Formula	Space group	System	Functional	Remark	²⁷Al isotropic hyperfine coupling constant [MHz]	²⁷Al anisotropic hyperfine constant b (A∥ = a + 2b) [MHz]
wurtzite AlN	P63mc	Ti on Al's site next to Y on Al's site, charge 0, spin 1/2, about Cs symmetry, nucleus: Al with 4 N at 1.88 to 1.92 Å, 2.99 Å from the atom with the most spin	PBEsol on HSE06 geometries	the isotropic part lacks core polarization	27.4	0.75